compound	space group	case	theory	remark	result
MoSn3S8	#166	under biaxial strain of -2.4% in the (11-20) plane	GGA-PBE	-	net magnetic moment μ 0.16 μB per atom
TiMo2WTe8	Pmm2	+3% biaxial strain in the (010) plane, other dimensions held	r2SCAN+rVV10	-	calculated band gap 0.00 eV
Ag3Cl2Br	#187	-	GGA-PBE	doubtful	orientationally averaged electronic relative permittivity ε_r,∞ 5.221
ordered Sc0.5Al0.5N	#166	-	LDA	-	formation enthalpy -1.90 eV per atom